Calculated properties

V4MoWMnFe in Pmm2, 1 + 1 superlattice by DFT (PBEsol) => avg. distance from W to its 14 NNs 2.757 Å